At the the RPA on formation and cohesion (on r2SCAN's orbitals) level, Mg2Pt3Sn2 (P-4m2) (remark: from white Sn) shows an E$_{f}$ (RPA) of -0.67 eV/atom.
According to the RPA on the volume (on r2SCAN's orbitals), BaAuO2 (C2/m) has a V$_{RPA}$ of 17.93 Å³/atom.